Calculated properties

- W substituting for Co at the coincidence interface of Si-terminated CoSi2(111) with Ru(0001), one solute atom per 0.86 nm², matched at 7:13 surface cells, rotated by 5.2°, Ru strained by 2% and 2%: r²SCAN (remark: not checked against measurements; an idealized interface, with no sites tried inside the Ru) segregation energy from its most stable form, off the lattice sites beside an empty Co site, in bulk CoSi2 (negative if bound) (most stable site) -1.93 eV